Calculated properties

| Crystal | Symmetry | Case | Functional | IP [eV] |
|---|---|---|---|---|
| Sr2TiO3F2 | P4/nmm | (100) surface, 9.4 Å film | HSE06 | 6.2 |